Within HSE06@PBE, Ge₃Si₃N₈ in P6̄ (biaxially strained by -3% in the (0001) plane) is found to have a calculated minimum direct energy gap of 5.010 eV.